Calculated properties

TASK predicts that a neutral F monovacancy (V_F) (3-fold site) in RbIO2F2 (Pca21, orthorhombic) (24-atom host supercell) has a calculated electronic gap between occupied and empty levels of 1.029 eV.

GW (G₀W₀@r2SCAN) predicts that Br at the O position (Br_O) (site 1 of 3) in SO3 (P21/c, monoclinic) (on 1 of 24 sublattice sites) has a calculated electronic gap between occupied and empty levels of 3.978 eV.

HSE06+D3(BJ) gives vanadium at the Hf position (next to 4 S, 1 Se and 1 Te) in Hf5S6Se2Te2 (Cm, monoclinic) (on 1 of 10 sublattice sites) (remark: doubtful: the moment doesn't fit the electron count, so bands are partly filled on this k-mesh) a calculated electronic gap between occupied and empty levels of 0.000 eV, a net spin magnetization integrated over the cell of 1.5 μ_B and a maximum spin magnetic moment on a single atom of 1.836 μ_B.

B3LYP predicts that a neutral Al monovacancy (V_Al) (site 2 of 6) in Al6InYN8 (Pm, monoclinic) (32-atom host supercell) has a calculated electronic gap between occupied and empty levels of 1.517 eV, a net spin magnetization integrated over the cell of 3 μ_B and a maximum spin magnetic moment on a single atom of 0.638 μ_B.

HSE06 hybrid DFT predicts that Sb at the Te position (Sb_Te) (site 4 of 5) in Cd4MgTe5 (R3m, rhombohedral) (on 1 of 20 sublattice sites) has a calculated electronic gap between occupied and empty levels of 0.000 eV.

mBJ predicts that the neutral Mn self-interstitial (Mn_i) in MnCaF6 (P312, trigonal) (24-atom host supercell) has a calculated electronic gap between occupied and empty levels of 0.000 eV.

r2SCAN meta-GGA predicts that Pb at the Al position (Pb_Al) in AlFe2Ta (P4/mmm, tetragonal) (on 1 of 8 sublattice sites) has a calculated electronic gap between occupied and empty levels of 0.000 eV.

LC-ωPBE predicts that a neutral F monovacancy (V_F) in CrCaF6 (R-3, rhombohedral) (32-atom host supercell) has a calculated electronic gap between occupied and empty levels of 6.890 eV, a net spin magnetization integrated over the cell of 9 μ_B and a maximum spin magnetic moment on a single atom of 2.466 μ_B.

mBEEF predicts that Co at the Ti position (Co_Ti) in columbite TiO2 (on 1 of 8 sublattice sites) has a calculated electronic gap between occupied and empty levels of 0.413 eV.

GGA-PBEsol predicts that Sn3TiS4Te4 (Cm, monoclinic) has a calculated electronic gap between occupied and empty levels of 0.000 eV.

SCAN predicts that Lu at the Pd position (Lu_Pd) in pyrite-type PdN2 (on 1 of 8 sublattice sites) has a calculated electronic gap between occupied and empty levels of 0.000 eV.

HSE06 hybrid DFT predicts that Sn at the Sb position (Sn_Sb) (site 1 of 3) in GaIn5P3Sb3 (P3m1, trigonal) (on 1 of 9 sublattice sites) has a calculated electronic gap between occupied and empty levels of 0.000 eV.